crystal	space group	case	theory	remark	result
β-Ga2O3 (C2/m) with Ti on 8.33% of the Ga sites (3.2×10²¹ cm⁻³)	-	periodic array of neutral dopants, site beside 6 O, at the undoped r2SCAN lattice, no spin-orbit coupling	LAK on r2SCAN geometries	not checked against measurements	mean energy of the second-lowest majority-spin Ti d level in the conduction band (above the valence band edge) 4.85 eV; bottom of the second-lowest majority-spin Ti d level in the conduction band (above the valence band edge) 4.57 eV; top of the second-lowest majority-spin Ti d level in the conduction band (above the valence band edge) 5.16 eV; filling of the second-lowest majority-spin Ti d level in the conduction band 0.0 %; share on Ti of the second-lowest majority-spin Ti d level in the conduction band 83 %
indium zinc oxide (amorphous, 1 In per 5 Zn)	-	O atom (bonded to 1 In and 3 Zn at 1.92 to 2.09 Å), pristine, quenched model 1	DFT-r2SCAN	such values missed their lab check; a learned potential made the glass	quadrupole coupling C_Q of ¹⁷O 2.05 MHz; field-gradient asymmetry η 0.81
gas-phase reaction AlCl2(NiPr2) → AlCl2 + NiPr2	-	-	PBE0-D3(BJ)	not checked against measurements	bond dissociation enthalpy at 298 K 361.9 kJ/mol; reaction entropy at 298 K and 1 bar 199 J/(mol K)
Si dangling bond with threefold C back-bonding near the nitrided SiO₂/4H-SiC interfaces on the polar c-plane faces	-	0.7 Å into the 4H-SiC from interface 1, the Si face, (0001), of 4H-SiC against nitrided SiO2, total charge 0, reaction: Si-H → bare Si + H in a nearby bond	RPBE + transition-state theory with a kT/h prefactor	one path at one site in one model; the bonds that change differ from those named; the same calculation in HSE06 missed its lab check	log10 of the zero-point-corrected forward rate per second (at 125 °C) -41.0; log10 of the zero-point-corrected forward rate per second (at 400 °C) -18.7; log10 of the zero-point-corrected reverse rate per second (at 125 °C) 7.8; log10 of the zero-point-corrected reverse rate per second (at 400 °C) 10.1
AuAl	#11	Au vacancy (V(Au)), unit cell angle β = 92°	RPBE + transition-state theory with r2SCAN vibrations	the same calculation in r2SCAN missed its lab check on diffusion in compounds; a lower path may exist	log10 of the defect's own diffusion coefficient in cm²/s at 300 °C (along b) -8.5
gaseous Au(CNMe)	-	name: (methyl isocyanide)gold	ωB97M-V//ωB97X-D3(BJ)	-	change in the cation's energy on relaxing from the neutral's geometry -0.08 eV
amorphous HfO₂ surface bearing 6.7 OH groups per nm²	-	reaction O-H* + Hf(NMe2)4 → O-Hf(NMe2)3* + HNMe2 (Hf(NMe2)4 = tetrakis(dimethylamido)hafnium) at a full inhibitor layer of ethanethiol (bound by EtSH + OH* → C2H5S* + H2O; 3.3 per nm²), less one molecule per cell,, 1.19 nm² supercell, gas pressure 10 Pa	transition-state theory on r2SCAN+rVV10	not checked against measurements; an unconfirmed saddle; one patch of a glass that a learned potential made; with estimated vibrations	log10 of the prefactor of the reaction from the adsorbed state in s⁻¹ (250 °C) 9.9; log10 of the rate constant of the reaction from the adsorbed state in s⁻¹ (250 °C) 10.5; log10 of the reverse rate constant in s⁻¹ (250 °C) 11.1; log10 of the reaction probability per collision (250 °C) 0.0
F-terminated amorphous Al₂O₃ (7.2 F nm⁻²)	-	C atom (bonded to O and 2 C; one of 2 alike) of intact adsorbed acetylacetone (enol), adsorption density 0.90 nm⁻²	PBEsol ΔSCF on r2SCAN+rVV10 geometries	its lab check passed, but had no case like this; one small patch, and a learned potential made the glass; the surface is metastable, as it has a lower form; less sure, as electrons probably drifted into a level that the hole pulls down	core-level C 1s binding energy (from the vacuum level of the adsorbate-free surface, calibrated to one measured line) 293.81 eV
low-density amorphous InGaZnO₄ (5.53 g/cm³)	-	O atom (bonded to 2 In, 1 Ga and 1 Zn; 3.22 Å from the defect) at an O vacancy (charge 0; the missing O was bonded to 1 In, 1 Ga and 1 Zn; nearest metals Zn at 2.2 Å, In at 2.2 Å, Ga at 2.6 Å, Zn at 3.2 Å and Zn at 3.3 Å)	LAK on r2SCAN geometries	such values missed their lab check; a learned potential made the glass; it may ionize in a larger cell	quadrupole coupling C_Q of ¹⁷O -2.89 MHz
layered hexagonal (held flat) GaN with Hf on 12.5% of the cation sites and compensating vacancies on 4.17% of the cation sites	-	stress-free, one quasi-random Ga40Hf6N48 cell	DFT-r2SCAN	not checked against measurements	lattice constant a 3.353 Å; lattice constant c 4.732 Å
fluorite calcium difluoride	-	fluorine–calcium divacancy (V(F)–V(Ca)), charge-state-specific ground-state geometry	DFT-HSE06	the supercell may bias an open shell's anisotropy; not checked against measurements	slope of the formation energy with tensile biaxial strain in the (001) plane (charge -2, Fermi level at the valence band top) -147 meV/%; slope of the formation energy with tensile strain under uniaxial stress along [110] (charge -2, Fermi level at the valence band top, minimum over orientations) -41 meV/%; slope of the formation energy with tensile strain under uniaxial stress along [110] (charge -2, Fermi level at the valence band top, maximum over orientations) -35 meV/%
La-doped α-PbO₂-type TiO₂ (2 La_Ti + 1 V_O per 12 f.u.)	-	lowest-energy configuration found, relaxed to zero stress, space group P-1	HSE06 on r2SCAN+rVV10 geometries	not checked against measurements; the α-PbO2-type cell is probably only metastable; the α-PbO2-type cell is partly reconstructed; the α-PbO2-type cell's phonons weren't tested	theoretical band gap 4.04 eV
loss of H⁻ from GeH₂I₂ on gas-phase electron attachment to leave neutral GeHI₂	-	-	B2GP-PLYP-D3(BJ)//ωB97X-D3(BJ)	not checked against measurements	thermochemical threshold energy at 0 K 2.63 eV
the gas-phase reaction Zr(CH3)2Cp2 → Zr(CH3)2Cp + Cp	-	-	r2SCAN-D4//PBE0-D3(BJ)	not checked against measurements	reaction enthalpy at 298 K 407.7 kJ/mol
a-SiO₂	-	reaction Si-O + NH3 → Si-NH2 + H-O of one molecule with one Si-O bond, one bond chosen as representative, 1.63 Å long, coordination 4 O at the attacked Si and 2 Si at the leaving O, angle at that O 125°	r2SCAN+rVV10	not checked against measurements; a learned potential made the glass	energy of the molecule beside the bond before it reacts (relative to the free gas and the empty glass) -0.32 eV
Ruddlesden-Popper Sr4Ti3O10	-	stress-free, space group Cmce, the ideal Ruddlesden-Popper cell's axes a ≤ b	DFT-PBEsol	-	lattice constant a 3.887 Å; lattice constant b 3.887 Å; lattice constant c 28.018 Å; volume per formula unit 211.61 Å³
one Ir atom on free-standing monolayer 1H-MoS2 with one S vacancy in the upper face, at 2% biaxial tension	-	-	rev-vdW-DF2 on r2SCAN+rVV10 geometries	not checked against measurements; from below, a trap on the path costs more to leave	barrier to pass through the sheet from where it lands (from above) 3.25 eV; barrier to pass through the sheet from where it lands (from below) 1.02 eV
H* + TiCl₄* → HCl* + TiCl₃* on Si-terminated C54-structured TiSi₂(111)	-	-	harmonic transition-state theory on rev-vdW-DF2	this method missed its lab check on barriers	log10 of the forward rate constant in s⁻¹ (200 °C, per site at unit coverages) -0.2; log10 of the forward rate constant in s⁻¹ (300 °C, per site at unit coverages) 2.2; log10 of the forward rate constant in s⁻¹ (400 °C, per site at unit coverages) 3.8; log10 of the backward rate constant in s⁻¹ (300 °C, per site at unit coverages) 8.7
reaction of the OH⁻ anion with Ga(OH)₂(H₂O)–PH₂ (model compound for GaP) that cleaves the Ga–P linkage in water	-	reactants plus 3 explicit H2O, etchant conc. 1 M, hydrolysis route	ωB97M-V/C-PCM//B3LYP-D4	this method missed its lab check; the change with temperature is unreliable; the metal has fewer neighbors than in many solids, so may react far more easily than its film; the metal may hold too few waters; ωB97M-V's barriers on metals are below measured ones	log10 of the Eyring rate per bond in s⁻¹ (80 °C, 1 mol/L of etchant) -0.3
ligand-exchange intermediate for RhCl(CO)₂(g) + SiH(CH₃)₃(g) → RhH(CO)₂(g) + SiCl(CH₃)₃(g)	-	multiplicity 1, with Rh–Cl (breaking) and Rh–H (forming) as its only reacting bonds	ωB97X-D3(BJ)	-	Si-Cl distance (bond that the reaction forms) 4.29 Å; Si-Cl Mayer bond order (bond that the reaction forms) 0.02
C₂H₄(ads) → CH₂CH(ads) + H(ads) on CoAl(110) with mixed Al/Co termination	-	-	harmonic transition-state theory on rev-vdW-DF2	this method missed its lab check on barriers	log10 of the forward rate constant in s⁻¹ (200 °C) 11.1; log10 of the forward rate constant in s⁻¹ (300 °C) 11.5; log10 of the forward rate constant in s⁻¹ (400 °C) 11.8; log10 of the backward rate constant in s⁻¹ (300 °C, per site at unit coverages) 8.4; log10 of the reaction probability per collision from the gas (300 °C) 0.0
gaseous tetrakis(diethylamido)titanium (Ti(NEt2)4)	-	N atom (bonded to 2 C and Ti; one of 4 alike), free gas-phase molecule	r2SCAN+rVV10	-	shortest bond length N-C 1.45 Å; longest bond length N-C 1.46 Å; bond length N-Ti 1.92 Å
amorphous WO₃ with 4.1 OH/nm² (model of the native oxide on W)	-	HfCl4 adsorbed, 1.46 nm² supercell, gas pressure 10 Pa	transition-state theory on r2SCAN+rVV10	not checked against measurements; one patch of a glass that a learned potential made	log10 of the equilibrium fractional coverage by the intact molecule, ignoring reactions (250 °C) -1.7
isolated Au_ad on θ-TaN(0001) (clean, Ta termination)	-	-	transition-state theory on rev-vdW-DF2	the same calculation in r2SCAN+rVV10 missed its lab check on barriers	rate per path of hopping in the easiest direction (25 °C) 1.9e+07 s⁻¹; rate per path of hopping in the easiest direction (100 °C) 1.8e+08 s⁻¹; rate per path of hopping in the easiest direction (250 °C) 2.4e+09 s⁻¹; rate per path of hopping in the easiest direction (400 °C) 9.9e+09 s⁻¹